DFT results

Y_Hf in an amorphous-HfO2 stack with TiN(001) electrodes on both sides, 2.4 Å from the electrode's outer plane at interface 1, at a site bonded to 1 N + 5 O, 8.6×10¹³ per cm² by HSE06 (remark: one site in one model; another form of the defect shifts it differently; only its sign was checked against measurements) -> electron injection barrier shift (positive = EWF increase) 0.34 eV